Simulation summary

P substituting for Sc at the Σ3 (112)[1-10] symmetric tilt grain boundary in L12 Al3Sc, solute concentration per unit boundary area: 0.61 nm⁻² by DFT-r2SCAN → minimum P–Sc separation 2.70 angstrom, minimum P–Al separation 2.74 angstrom, Bader charge of the P solute -1.72 e, increase in normal expansion over the pure, solute-free grain boundary 0.01 angstrom